Computed values

## the gas-phase dissociative electron attachment e⁻ + YCl2(NiPr2) → YCl(NiPr2) + Cl⁻
r2SCAN-D4//ωB97X-D3(BJ) results
remark: not checked against measurements
minimum energy thermochemically required for the reaction at 0 K: 1.85 eV

## the reaction Al(CH3CH(CH2)CH3)F* → AlF* + CH3CH(CH2)CH3* on Al-terminated Ni2Al3(10-11)
rev-vdW-DF2 results
Al–C distance in the transition state, breaking bond: 2.62 Å
modulus of the imaginary harmonic frequency of the transition structure on a rigid slab: 71 cm-1
net QTAIM charge on the adsorbate in the transition state: -1.05 e
zero-point energy correction to the forward activation energy: -0.03 eV

## interstitial O near the interface of amorphous HfO2 on amorphous Al2O3, 5.1 Å into the amorphous Al2O3 from interface 2, bonded to 2 O at charge +2, bonded to 3 Al at charge -2
HSE06 results
remark: one site in one model; includes a wider rearrangement of the stack; the defect moves or rebonds away from this site; not converged with the cell's size; this method missed its lab check; includes rebonding
configuration-coordinate difference ΔQ between the 0 and -2 charge states: 17.8 amu^½ Å

## alpha-alumina (R-3c), (Ga_Al + Cu_i) complex, defect charge 0, electron spin 1/2, point symmetry ~C3
HSE06 results
remark: this charge is never the stable one
net unpaired spin on all aluminum atoms combined: 0.01 electrons
net unpaired spin on all copper atoms combined: 0.17 electrons
net unpaired spin on all gallium atoms combined: 0.34 electrons
net unpaired spin on all oxygen atoms combined: 0.48 electrons

## amorphous phase of Na2Si2O5, reaction Na-O + NH3 → Na-NH2 + H-O of one molecule with one Na-O bond, at one 2.2 Å bond picked for a low transition state and for a low product, with the attacked Na bonded to 3 O, and the leaving O to 1 Si and 2 Na at angles of 87° and 145° to the bond, with the molecule beside it, before it reacts
r2SCAN+rVV10 results
remark: a learned potential made the glass; other bonds change too
distance between the attacked Na and the leaving O: 5.27 Å
d(Na–N) between the attacked atom and the N from the molecule: 2.82 Å
distance of the transferred hydrogen atom from the molecule's nitrogen atom: 1.04 Å
interatomic distance between the departing O and the migrating H: 1.86 Å

## amorphous In-Ga-O with In:Ga = 1:5, O atom (bonded to 3 Ga at 1.90 to 1.93 Å), defect-free, melt-quenched sample 5
r2SCAN with semicore states results
remark: such values missed their lab check; a learned potential made the glass
¹⁷O QCC (C_Q): 5.06 MHz

## elementary reaction SiH2I2* → SiH2I* + I* on the Si-terminated (111) surface of C54-phase TiSi2 at a preadsorbed F coverage of 15.4 nm⁻², 1.36 nm² surface supercell
harmonic transition-state theory on r2SCAN+rVV10//rev-vdW-DF2 results
remark: the same calculation in rev-vdW-DF2 missed its lab check on clean surfaces' barriers; the layer has a lower arrangement that the search missed; the surface itself rearranges; counts from the reactant's rearranged layer; the top may be too high, as its layer is in a higher form than the reactant's; may include a further rebuilding of the surface
log10 of the reactive sticking probability at 300 °C, assuming no blocking by the layer: -24.6

## aminated monoclinic HfO2(001), with 3.8 bridging NH2 and 3.8 bridging OH per nm², then modified (NH2 replaced by Cl: 0.9 per nm²), recoil ejection of HfCl from the surface, kick along the outward normal to the group HfCl as a whole, which has 5 Hf-O bonds to the surface and whose Hf lies 2.54 Å below the highest atom, 1.06 nm² cell at 0 K
HSE06 on r2SCAN geometries results
remark: not checked against measurements
ΔE for removal of neutral HfCl to infinity (all atoms frozen): 20.08 eV

## β-silicon carbide, Sn_C defect, charge state +3, 3 unpaired electrons, free-carrier scattering neglected
PBEsol (partly with r2SCAN force constants) + T-matrix and Boltzmann transport results
remark: the same calculation in r2SCAN missed its lab check on dopants that give free carriers; the defect's scattering is probably a little low; leaves out scattering by the defect's spin or reorientation; may not be converged in the phonon mesh; from a small supercell, whose images affect the defect strongly
critical defect density nc for a 10% loss of lattice thermal conductivity (LTC) at 300 K: 2.7e+18 cm^-3
critical defect density nc for a 50% loss of lattice thermal conductivity (LTC) at 300 K: 4.1e+19 cm^-3

## the aqueous oxidation of the Si-Si bond of SiH(NH2)2-SiH3 (a cluster model of silicon-rich nitride) by HO2⁻, 3 further explicit waters, etchant at 1 mol/L, multistep oxidation
ωB97M-V/SMD//B3LYP-D4 results
remark: this method missed its lab check; probably overstates the barrier, as another protonated group would leave first
Gibbs free energy barrier at 25 °C (largest rise from the reactants or any preceding minimum, including off-path minima): 38.7 kJ/mol
log10 k (Eyring, per bond, k in s⁻¹, 25 °C, 1 M etchant): 6.0
Eyring log(k2/M⁻¹ s⁻¹) per bond at 25 °C and infinite dilution: 7.4

## pristine Ni(111), ordered monolayer of the phosphonic acid C11H26NO3P (R-PO(OH)2 → RPO3H* + ½ H2, R = 11-aminoundecyl), Γ = 3.85 molecules nm⁻², 1/cell
BEEF-vdW on rev-vdW-DF2 geometries results
remark: not checked against measurements
per-molecule reaction energy ΔEr (from the uncoated surface and gaseous reactant, ΔEr < 0 favorable): -1.65 eV
Φ_bare: 5.28 eV

## amorphous InGaZnO_x (In/Ga/Zn molar ratio 3/1/2), O atom (bonded to 4 In; to 4 In and 1 Zn without the defect; 3.78 Å from the defect) at an O vacancy holding two H (charge +2; as one H on metal and a hydroxyl; the missing O was bonded to 1 In and 2 Zn; nearest metals Zn at 1.9 Å, Zn at 2.0 Å, In at 2.1 Å, In at 3.3 Å and Ga at 3.4 Å)
LAK on r2SCAN geometries results
remark: such values missed their lab check; a learned potential made the glass
¹⁷O QCC (C_Q): -2.24 MHz